{"formula": "Ru(0001)-(2×2) with 0.25 ML of O in hcp sites", "case": "S atom (bonded to 2 O, and to 2 Ru of the surface) of intact adsorbed SO2, θ = 0.99 nm⁻²", "xc": "RPBE ΔSCF on r2SCAN+rVV10 geometries", "remark": "not checked against measurements", "S 2p3/2 BE shift from S with 2 bonded O neighbors in SO2 vapor (WF of the adsorbate-free surface added) [eV]": -4.58}
{"formula": "bare wurtzite ZnO(10-10)", "case": "S atom (bonded to H and C, and to Zn of the surface) of intact adsorbed EtSH, coverage 0.75 per nm²", "xc": "r2SCAN ΔSCF on r2SCAN+rVV10 geometries", "remark": "not checked against measurements; at best metastable, as a reacted form is lower", "ΔBE(S 2p3/2) vs. S bonded to H and C in EtSH(g) [eV]": 0.39, "initial-state part of the S 2p3/2 shift (relative to S bonded to H and C in gaseous EtSH) [eV]": 1.97, "final-state (screening) part of the S 2p3/2 shift (relative to S bonded to H and C in gaseous EtSH) [eV]": -1.58}
{"formula": "Si(100)-(2×1), with one Cl on each dimer atom", "case": "S atom (in F2S, which has no bond to the surface; bonded to 2 F) of reacted SF4 (split into F2S (with no bond to the surface) and 2 × F (on Si)), coverage 0.85 per nm²", "xc": "PBEsol ΔSCF on r2SCAN+rVV10 geometries", "remark": "not checked against measurements; other products may be lower; less sure, as electrons probably drifted into a level that the hole pulls down", "ΔE_B(S 2p3/2) relative to S bound to 4 F in SF4(g) [eV]": -5.76}
{"formula": "AlN(0001) surface with three F atoms per four surface Al atoms", "case": "S atom (bonded to H and C, and to Al of the surface; donating an H bond to F) of intact adsorbed EtSH, θ = 1.00 nm⁻²", "xc": "HSE06 ΔSCF on r2SCAN+rVV10 geometries", "remark": "not checked against measurements; the slab has an unscreened polarization field; a bond of the surface opens", "ΔBE(S 2p3/2) vs. S bonded to H and C in EtSH(g) [eV]": 0.79}
{"formula": "OH-covered β-Ga2O3(010) (terminal hydroxyl density 5.8 nm⁻², bridging hydroxyl density 5.8 nm⁻²)", "case": "S atom (in CH3O3S; bonded to 3 O and C; accepting an H bond from O) of the adsorbed product of the step OH* + MeSO3H → O3SMe* + H2O, θ = 0.73 nm⁻²", "xc": "HSE06 ΔSCF on r2SCAN+rVV10 geometries", "remark": "not checked against measurements; the product may have lower forms", "E_B(S 2p3/2) − E_B(S 2p3/2, S bonded to 3 O and C in gas-phase MeSO3H) [eV]": -1.41}
{"formula": "pristine cobalt (0001) substrate", "case": "S atom (bonded to 2 C, and to Co of the surface) of intact adsorbed thiophene, θ = 1.19 nm⁻²", "xc": "PBEsol ΔSCF on r2SCAN+rVV10 geometries", "remark": "not checked against measurements; at best metastable, as a reacted form is lower", "core-level S 2p3/2 binding-energy shift (relative to S bonded to 2 C in gaseous thiophene, after adding the adsorbate-free surface's work function) [eV]": -1.27}
{"formula": "bare bixbyite In2O3(111)", "case": "S atom (bonded to H and C, and to In of the surface; donating an H bond to O) of intact adsorbed EtSH, coverage 0.56 per nm²", "xc": "HSE06 ΔSCF on r2SCAN+rVV10 geometries", "remark": "not checked against measurements; at best metastable, as a reacted form is lower", "ΔBE(S 2p3/2) vs. S bonded to H and C in EtSH(g) [eV]": -0.18}